Compound & Symmetry & System & Functional & Result \\
\hline
Sr2BeO3 & Cmce, no. 64 & - & r²SCAN & r2SCAN-BTE κl ∥ a at 300 K 4.14 W m-1 K-1; phonon thermal conductivity along b at 300 K from r²SCAN Boltzmann transport calculations 2.88 W m-1 K-1; r2SCAN BTE lattice thermal conductivity along c at 300 K 3.50 W m-1 K-1; phonon mean free path at which the normalized cumulative κL reaches 0.5 (BTE with r2SCAN, T = 300 K) 22.4 nm; average lattice thermal conductivity κL at 300 K without isotope scattering (Boltzmann transport equation, r2SCAN) 3.51 W m-1 K-1; τ_4ph⁻¹/τ_tot⁻¹ for heat-carrying modes (r2SCAN-BTE, T = 300 K) 8.0 % \\
Ag2MnGeTe4 & I-42m & - & r²SCAN & largest local moment 4.39 μB; magnetization 0.00 T; magnetic energy difference ΔE = E_other − EFM (lowest-energy other order) -13 meV per magnetic atom \\
clinopyroxene magnesium metagermanate & C2/c, no. 15 & (010)-oriented surface & r²SCAN & surface energy γ 1.04 J m-2 \\
BiPtS & P213, no. 198 & - & Boltzmann equation in r2SCAN & r2SCAN BTE coherent share of κ_lat at 300 K 4.44 %; mean phonon Γ/ω (r2SCAN, 300 K) 2.2 % \\
La2SnTe & C2/c, no. 15 & - & HSE & formation energy -1.41 eV/atom \\
Sm2H4Se & R-3m, no. 166 & - & HSE06+D3 & mass density 7.09 g cm⁻³; energy relative to competing phases -10 meV per atom \\
Na2ZrTe3 & C2/m, no. 12 & - & r²SCAN & net spin moment 0.00 μB per atom \\
ZrTiN2 & R-3m, no. 166 & - & PBEsol with the coupling to phonons & electronic heat capacity coefficient γel 6.02 mJ/(mol K²) \\
Mg2Ni2Ge & Immm, no. 71 & - & r²SCAN & mass density 5.25 g cm⁻³; energy relative to competing phases 57 meV per atom; cohesive energy (E_coh) 3.62 eV/atom; DOS(EF) 0.33 per eV per atom \\
MgCd2Te3 & Imm2 & (100) surface & r²SCAN & surface energy γ 0.31 J m-2 \\
Ti4CrTe2 & I4/mcm, no. 140 & - & r²SCAN & calculated band gap Eg 0.00 eV \\
Y3Cu4Si4 & Immm, no. 71 & - & phonons alone in r2SCAN, at 300 K & r2SCAN electron mean free path at 300 K 16.2 nm \\